Computed values

Zr₂Sb (C2/m, #12) by DFT-r2SCAN -> DOS at EF 0.52 per eV per atom
BaNiIr2 (R-3m) by DFT-r2SCAN -> DOS at EF 0.59 per eV per atom
InPd₂Mg (Cmcm, #63) by DFT-r2SCAN -> elastic constant C11 142 GPa, elastic constant C12 114 GPa, elastic constant C13 107 GPa, elastic constant C22 196 GPa, elastic constant C23 56.1 GPa, elastic constant C33 192 GPa
Sr4MnSn3O12 (Im-3m), 119Sn Mössbauer spectrum by DFT-r2SCAN -> isomeric shift of Sn referred to CaSnO₃ or SnO₂ -0.05 mm/s, Mössbauer quadrupole splitting of tin -0.47 mm/s, electric field gradient (EFG) Vzz at tin nuclei 5.67 ×10²¹ V/m², ηQ(Sn) 0.00